Computed values

With HSE06, we obtain for a (001) slab of potassium copper sulfide KCuS (Pnma) (d_slab = 6.2 Å) a computed Eg of 2.91 eV.

With HSE06, we obtain for a (0001) surface slab of Nb-Ni compound NbNi₃ (ca. 13 Å thick, outermost niobium exchanged for vanadium) a computed Eg of 0.00 eV.

Calculations on LiRbH₂BrCl₃ (P1) with HSE06 yield a computed Eg of 5.93 eV.

With GW (G0W0 from r2SCAN), we obtain for CaBi2F8 (I4/mmm) a computed Eg of 6.02 eV.